Simulation summary

[r2SCAN+rVV10] Au₃Cs₂Sb₄ (space group Fmmm): d_NN(Au–Sb) = 2.68 Å, nearest-neighbour spacing d(Cs–Cs) = 3.71 Å
[r2SCAN meta-GGA] Au₂KCs₃O (space group Immm): d_NN(K–O) = 2.64 Å, d_NN(Cs–O) = 2.80 Å, d_NN(Cs–Au) = 3.65 Å
[r2SCAN meta-GGA] AgCs₃F₅ (space group P4/mbm): d_NN(Ag–F) = 2.06 Å, d_NN(Cs–F) = 2.89 Å
[r2SCAN+rVV10] Pd₃CuO₈ (space group C2/m): d_NN(Cu–O) = 1.89 Å, d_NN(Pd–O) = 1.99 Å
[r2SCAN+rVV10] Pu₂FrCl₇ (space group Cmmm): d_NN(Pu–Cl) = 2.72 Å, d_NN(Fr–Cl) = 3.72 Å
[r2SCAN+U] Pb₂VO₉P₂ (space group P2₁/c): d_NN(P–O) = 1.53 Å, d_NN(V–O) = 1.60 Å, d_NN(Pb–O) = 2.33 Å
[r2SCAN+rVV10] Sn₂PuInBr₈ (space group P2/m): d_NN(Pu–Br) = 2.87 Å, d_NN(Sn–Br) = 2.88 Å, d_NN(In–Br) = 3.17 Å
[r2SCAN meta-GGA] Cs₂Sb₄O₁₁ (space group C2/m): d_NN(Sb–O) = 1.93 Å, d_NN(Cs–O) = 3.01 Å
[r2SCAN meta-GGA] Au₄Ag₅Ca₂ (space group Fmmm): nearest-neighbour spacing d(Ag–Ag) = 2.70 Å, d_NN(Ag–Au) = 2.77 Å, d_NN(Ca–Au) = 3.15 Å
[r2SCAN meta-GGA] CaNaFr₂F₆ (space group Fm3̄m): d_NN(Ca–F) = 2.24 Å, d_NN(Na–F) = 2.30 Å, d_NN(Fr–F) = 3.21 Å
[r2SCAN meta-GGA] Ca5Cu (space group P4/mmm): d_NN(Ca–Cu) = 3.12 Å, nearest-neighbour spacing d(Ca–Ca) = 3.37 Å
[r2SCAN meta-GGA] Mg3Pd2In4 (space group C2/m): d_NN(Pd–In) = 2.73 Å, d_NN(Mg–Pd) = 2.86 Å
[r2SCAN+rVV10] GaInHgCl₄ (space group C2/m): d_NN(Ga–Cl) = 2.17 Å, d_NN(In–Cl) = 2.96 Å, d_NN(Hg–In) = 3.21 Å
[r2SCAN meta-GGA] Na[B(OH)3][B3O3F2(OH)2] (space group P-1): d_NN(H–O) = 0.98 Å, d_NN(B–O) = 1.36 Å, d_NN(B–F) = 1.41 Å, d_NN(Na–F) = 2.25 Å
[r2SCAN meta-GGA] LaIrSi (space group P63/mmc): d_NN(Ir–Si) = 2.38 Å, d_NN(La–Ir) = 3.26 Å
[r2SCAN meta-GGA] Mn₄MoHf (space group F4̄3m): nearest-neighbour spacing d(Mn–Mn) = 2.50 Å, d_NN(Hf–Mn) = 2.94 Å, d_NN(Mo–Mn) = 2.94 Å
[r2SCAN meta-GGA] ZnNi₉Hf₂ (space group P4/mmm): nearest-neighbour spacing d(Ni–Ni) = 2.48 Å, d_NN(Ni–Zn) = 2.48 Å, d_NN(Hf–Ni) = 2.59 Å
[r2SCAN meta-GGA] WCaSrBaO₆ (space group Cm): d_NN(W–O) = 1.91 Å, d_NN(Ca–O) = 2.28 Å, d_NN(Sr–O) = 2.56 Å, d_NN(Ba–O) = 2.64 Å
[r2SCAN meta-GGA] Hf2CP (space group R-3m): d_NN(Hf–C) = 2.35 Å, d_NN(Hf–P) = 2.61 Å
[r2SCAN+U] RePaMnO₆ (space group P3̄1c): d_NN(Re–O) = 1.97 Å, d_NN(Pa–O) = 2.19 Å, d_NN(Mn–O) = 2.23 Å
[r2SCAN+U] CrBaLiF₆ (space group P2₁/c): d_NN(Li–F) = 1.82 Å, d_NN(Cr–F) = 1.89 Å, d_NN(Ba–F) = 2.61 Å
[r2SCAN+rVV10] ZrLa₃Rb₃Te₈ (space group R3̄m): d_NN(Zr–Te) = 2.97 Å, d_NN(La–Te) = 3.21 Å, d_NN(Rb–Te) = 3.62 Å
[r2SCAN meta-GGA] AcON (space group C2/m): nearest-neighbour spacing d(N–N) = 1.25 Å, d_NN(Ac–O) = 2.48 Å
[r2SCAN meta-GGA] EuRhP₂O₈ (space group C2/m): d_NN(P–O) = 1.52 Å, d_NN(Rh–O) = 1.97 Å, d_NN(Eu–O) = 2.44 Å
[r2SCAN meta-GGA] CuLa₂PN (space group P2₁/m): d_NN(Cu–N) = 1.95 Å, d_NN(Cu–P) = 2.32 Å, d_NN(La–N) = 2.37 Å
[r2SCAN meta-GGA] UPbNa₂S₄ (space group P2/m): d_NN(U–S) = 2.67 Å, d_NN(Na–S) = 2.88 Å, d_NN(Pb–S) = 2.93 Å
[r2SCAN meta-GGA] TiTe (space group P6̄m2): d_NN(Ti–Te) = 2.79 Å
[r2SCAN meta-GGA] Na₃CaB₂O₆ (space group P3̄m1): d_NN(B–O) = 1.36 Å, d_NN(Ca–O) = 2.31 Å, d_NN(Na–O) = 2.33 Å
[r2SCAN meta-GGA] InAuLa (space group Pnma): d_NN(Au–In) = 2.80 Å, d_NN(La–Au) = 3.25 Å
[r2SCAN meta-GGA] ZrMn6Sn6 (space group P6/mmm): d_NN(Mn–Sn) = 2.76 Å, d_NN(Zr–Sn) = 3.00 Å
[r2SCAN meta-GGA] NbTaHf (space group I4mm): d_NN(Ta–Nb) = 2.77 Å, d_NN(Hf–Nb) = 3.01 Å
[r2SCAN meta-GGA] IrLiCsF₆ (space group P312): d_NN(Ir–F) = 1.95 Å, d_NN(Li–F) = 2.05 Å, d_NN(Cs–F) = 2.96 Å